Calculated properties

crystal; symmetry; functional; result; experiment
hexagonal Cu3 Ge4 Ni9 P2; P-62m; r2SCAN; "density 8.53 g/cm³; E_compound − E_competing phases 104 meV per atom; cohesive energy Ec 4.42 eV atom⁻¹; density of states at the Fermi energy 0.34 per eV per atom"; -
rhombohedral ordered In0.5Al0.5As; R3m; r2SCAN+rVV10; "density 4.79 g/cm³; E_compound − E_competing phases 25 meV per atom; cohesive energy Ec 3.59 eV atom⁻¹"; -
ThSn2O6; C2/m; r2SCAN; "density 7.21 g/cm³; E_compound − E_competing phases 80 meV per atom; cohesive energy Ec 5.84 eV atom⁻¹"; -
orthorhombic Cr1 Hg1 O4; Cmcm; r2SCAN; "density 5.84 g/cm³; cohesive energy Ec 3.87 eV atom⁻¹"; Cr1 Hg1 O4 (monoclinic): density = 6.06 g/cm³ (298 K)
triclinic B1 Ba3 C25 F5 La1; P1; r2SCAN; "density 3.86 g/cm³; E_compound − E_competing phases 33 meV per atom; cohesive energy Ec 6.96 eV atom⁻¹; density of states at the Fermi energy 0.18 per eV per atom"; -
tetragonal Ge1 Mo1 O5; P4/n; r2SCAN; "density 4.74 g/cm³; E_compound − E_competing phases 56 meV per atom; cohesive energy Ec 5.29 eV atom⁻¹"; -
hexagonal In5 Ir1 Sc3; P-62m; r2SCAN; "density 7.57 g/cm³; E_compound − E_competing phases 31 meV per atom; cohesive energy Ec 4.03 eV atom⁻¹; density of states at the Fermi energy 0.38 per eV per atom"; -
PbSnO4; Cmmm; r2SCAN; "density 8.27 g/cm³; cohesive energy Ec 4.31 eV atom⁻¹"; -